1. alpha-aluminium oxide, iridium substituting for aluminum (Ir_Al), charge -1, spin 1/2, about C1 symmetry, nucleus: O with 3 Al at 1.78 to 1.93 Å and 1 Ir at 2.27 Å, 2.27 Å from the atom with the most spin: DD-PBE0 on HSE06 geometries isotropic part of the ¹⁷O hyperfine tensor -110 MHz, electron–nuclear dipolar coupling constant T for ¹⁷O (A∥ = A_iso + 2T) -19.7 MHz, ¹⁷O quadrupole coupling constant 2.29 MHz, local spin population from Voronoi analysis 0.122 electrons
2. the reaction CH3OH* → CH2OH* + H* on Mo(321) precovered with 3.0 (CH3)3CN per nm², 1.67 nm² cell: harmonic transition-state theory on rev-vdW-DF2 (remark: this method missed its lab check on clean surfaces' barriers; the layer has a lower arrangement that the search missed; the layer rearranges into a higher form than its reference, and a lower one may exist; the search may have missed a lower arrangement of the layer) log10 of the forward rate coefficient in s⁻¹ at 200 °C 5.3, log10 of the forward rate coefficient in s⁻¹ at 300 °C 6.6, log10 of the forward rate coefficient in s⁻¹ at 400 °C 7.5, log10 of the reverse rate coefficient in s⁻¹ per surface site at 300 °C, for unit coverages of the reacting species -1.3